Calculated properties

crystal & symmetry & theory & theoretical lowest direct G₀W₀ quasiparticle gap including SOC [eV] & lowest direct bandgap relative to the fundamental bandgap (one-shot GW with spin-orbit interaction) [eV] \\
\hline
NaZnSb & Pnma & G₀W₀@r2SCAN (with r2SCAN's spin-orbit coupling added) & 0.84 & 0.11 \\